At the r²SCAN on HSE06 geometries level, Mn on a lattice site in diamond cubic elemental silicon (Fd-3m) (charge 0, spin 3/2, about C3v symmetry, nucleus: Si with 3 Si at 2.33 to 2.34 Å and 1 Mn at 2.42 Å, 2.42 Å from the atom with the most spin) (remark: may be spin-contaminated) shows a site spin magnetisation (Voronoi-cell integration) of 0.030 electrons.
At the DD-PBE0 on HSE06 geometries level, S on N's site in β-Si3N4 (P63/m) (charge -2, spin 1/2, on the N site with 3 Si at a mean 1.74 Å, about C1 symmetry, nucleus: Si with 3 N at 1.79 to 1.80 Å and 1 S at 2.21 Å, with the most spin) (remark: this charge is never the stable one) shows a site spin magnetisation (Voronoi-cell integration) of 0.347 electrons.
At the DD-PBE0 on HSE06 geometries level, N on C's site next to a vacancy of Si in 4H-SiC (P63mc) (4H polytype, charge -2, spin 1/2, on the hexagonal site of C and the quasi-cubic site of Si, about C1 symmetry, nucleus: Si with 4 C at 1.83 to 1.90 Å, 1.83 Å from the atom with the most spin, the lower in isotropic coupling's size of 2 such) shows a site spin magnetisation (Voronoi-cell integration) of 0.010 electrons.
At the HSE06 level, C replacing O in polar orthorhombic hafnium(IV) oxide (Pca2_1) (charge +1, spin 1/2, on the O site with 4 Hf at a mean 2.18 Å, about C1 symmetry, nucleus: Hf with 7 O at 2.04 to 2.25 Å, 4.52 Å from the atom with the most spin) (remark: the electron may be partly the host's own) shows a site spin magnetisation (Voronoi-cell integration) of 0.005 electrons, an atomic p spin population ρ_p (PAW sphere) of 0.001 electrons and a d-projected spin magnetization within the atom's PAW sphere of 0.005 electrons.
At the DD-PBE0 on HSE06 geometries level, F on O's site in monoclinic ZrO2 (P21/c) (charge 0, spin 1/2, on the O site with 3 Zr at a mean 2.09 Å, about C1 symmetry, nucleus: Zr with 7 O at 2.07 to 2.29 Å, 3.32 Å from the atom with the most spin) shows a site spin magnetisation (Voronoi-cell integration) of 0.066 electrons.
At the r²SCAN on HSE06 geometries level, the Al–C complex (Al_Si–C_Si) in alpha-quartz silicon(IV) oxide (P3_221) (charge +1, spin 1, about C1 symmetry, nucleus: Si with 4 O at 1.60 to 1.66 Å, 1.66 Å from the atom with the most spin) shows a site spin magnetisation (Voronoi-cell integration) of -0.008 electrons.